Computed values

Within r2SCAN+rVV10, tin-119 Mössbauer spectra of Sc₂SnPo₄ in C2/m is found to have an isomer shift (IS) at the Sn site relative to CaSnO₃ or SnO₂ of 3.65 mm/s, a ΔEQ(Sn) of -0.10 mm/s, an electric field gradient (EFG) Vzz at tin nuclei of 1.17 ×10²¹ V/m² and an electric field gradient asymmetry η at the tin nucleus of 0.32.

Tin-119 Mössbauer spectra of Zn₂SnF₆ in P3̄1m was studied in DFT (r2SCAN), where its isomer shift (IS) at the Sn site relative to CaSnO₃ or SnO₂ equals 4.59 mm/s, its ΔEQ(Sn) equals 0.13 mm/s, its electric field gradient (EFG) Vzz at tin nuclei equals -1.56 ×10²¹ V/m² and its electric field gradient asymmetry η at the tin nucleus equals 0.00.

Tin-119 Mössbauer spectra of BaBi₂SnS₆ in R3 was studied in r2SCAN+rVV10, where its isomer shift (IS) at the Sn site relative to CaSnO₃ or SnO₂ equals 1.14 mm/s, its ΔEQ(Sn) equals 0.05 mm/s, its electric field gradient (EFG) Vzz at tin nuclei equals -0.65 ×10²¹ V/m² and its electric field gradient asymmetry η at the tin nucleus equals 0.00.

Within DFT (r2SCAN), tin-119 Mössbauer spectra of Hf₃SnB in Cmcm is found to have an isomer shift (IS) at the Sn site relative to CaSnO₃ or SnO₂ of 1.72 mm/s, a ΔEQ(Sn) of -1.38 mm/s, an electric field gradient (EFG) Vzz at tin nuclei of 15.6 ×10²¹ V/m² and an electric field gradient asymmetry η at the tin nucleus of 0.63.

Within DFT (r2SCAN), tin-119 Mössbauer spectra of CaRh₃Sn₂ in P6mm is found to have an isomer shift (IS) at the Sn site relative to CaSnO₃ or SnO₂ of 1.63 mm/s, a ΔEQ(Sn) of 1.57 mm/s, an electric field gradient (EFG) Vzz at tin nuclei of -19.0 ×10²¹ V/m² and an electric field gradient asymmetry η at the tin nucleus of 0.00.

Within r2SCAN+rVV10, tin-119 Mössbauer spectra of TiSnS₂ in P3m1 is found to have an isomer shift (IS) at the Sn site relative to CaSnO₃ or SnO₂ of 3.11 mm/s, a ΔEQ(Sn) of -1.43 mm/s, an electric field gradient (EFG) Vzz at tin nuclei of 17.3 ×10²¹ V/m² and an electric field gradient asymmetry η at the tin nucleus of 0.00.

Tin-119 Mössbauer spectra of SmZnSn in P6₃/mmc was studied in DFT (r2SCAN), where its isomer shift (IS) at the Sn site relative to CaSnO₃ or SnO₂ equals 1.71 mm/s, its ΔEQ(Sn) equals 0.39 mm/s, its electric field gradient (EFG) Vzz at tin nuclei equals -4.74 ×10²¹ V/m² and its electric field gradient asymmetry η at the tin nucleus equals 0.00.

Within DFT (r2SCAN), tin-119 Mössbauer spectra of Ca₈AgSn₂ in C2/m is found to have an isomer shift (IS) at the Sn site relative to CaSnO₃ or SnO₂ of 1.84 mm/s, a ΔEQ(Sn) of 0.45 mm/s, an electric field gradient (EFG) Vzz at tin nuclei of 4.72 ×10²¹ V/m² and an electric field gradient asymmetry η at the tin nucleus of 0.99.

Within r2SCAN+rVV10, tin-119 Mössbauer spectra of PdSnSe₄ in C2/m is found to have an isomer shift (IS) at the Sn site relative to CaSnO₃ or SnO₂ of 1.51 mm/s, a ΔEQ(Sn) of 0.27 mm/s, an electric field gradient (EFG) Vzz at tin nuclei of -3.11 ×10²¹ V/m² and an electric field gradient asymmetry η at the tin nucleus of 0.51.

Tin-119 Mössbauer spectra of Mg₅Sn₂Ge₂ in Cmce was studied in DFT (r2SCAN), where its isomer shift (IS) at the Sn site relative to CaSnO₃ or SnO₂ equals 2.35 mm/s, its ΔEQ(Sn) equals 1.64 mm/s, its electric field gradient (EFG) Vzz at tin nuclei equals -19.6 ×10²¹ V/m² and its electric field gradient asymmetry η at the tin nucleus equals 0.26.

Within r2SCAN+rVV10, tin-119 Mössbauer spectra of K₂SnTa₆Br₁₈ in R3̄ is found to have an isomer shift (IS) at the Sn site relative to CaSnO₃ or SnO₂ of 4.20 mm/s, a ΔEQ(Sn) of -0.02 mm/s, an electric field gradient (EFG) Vzz at tin nuclei of 0.21 ×10²¹ V/m² and an electric field gradient asymmetry η at the tin nucleus of 0.00.

Within DFT (r2SCAN), tin-119 Mössbauer spectra of NaPuSn₂Cl₈ in P1̄ is found to have an isomer shift (IS) at the Sn site relative to CaSnO₃ or SnO₂ of 4.13 mm/s, a ΔEQ(Sn) of 0.89 mm/s, an electric field gradient (EFG) Vzz at tin nuclei of -10.7 ×10²¹ V/m² and an electric field gradient asymmetry η at the tin nucleus of 0.14.

Within r2SCAN+rVV10, tin-119 Mössbauer spectra of ordered NaSn₀.₅Ge₀.₅Se₂ in Pmn2₁ is found to have an isomer shift (IS) at the Sn site relative to CaSnO₃ or SnO₂ of 3.19 mm/s, a ΔEQ(Sn) of 1.50 mm/s, an electric field gradient (EFG) Vzz at tin nuclei of -17.5 ×10²¹ V/m² and an electric field gradient asymmetry η at the tin nucleus of 0.43.

Tin-119 Mössbauer spectra of Nb₄AuSnC₂ in P6̄m2 was studied in DFT (r2SCAN), where its isomer shift (IS) at the Sn site relative to CaSnO₃ or SnO₂ equals 2.00 mm/s, its ΔEQ(Sn) equals 2.26 mm/s, its electric field gradient (EFG) Vzz at tin nuclei equals -27.2 ×10²¹ V/m² and its electric field gradient asymmetry η at the tin nucleus equals 0.00.

Within DFT (r2SCAN), tin-119 Mössbauer spectra of Sc₅Al₂Sn in I4/mcm is found to have an isomer shift (IS) at the Sn site relative to CaSnO₃ or SnO₂ of 1.70 mm/s, a ΔEQ(Sn) of 0.43 mm/s, an electric field gradient (EFG) Vzz at tin nuclei of -5.22 ×10²¹ V/m² and an electric field gradient asymmetry η at the tin nucleus of 0.00.

Tin-119 Mössbauer spectra of KSn₂Br₅ in I4/mcm was studied in r2SCAN+rVV10, where its isomer shift (IS) at the Sn site relative to CaSnO₃ or SnO₂ equals 3.96 mm/s, its ΔEQ(Sn) equals -1.07 mm/s, its electric field gradient (EFG) Vzz at tin nuclei equals 12.1 ×10²¹ V/m² and its electric field gradient asymmetry η at the tin nucleus equals 0.67.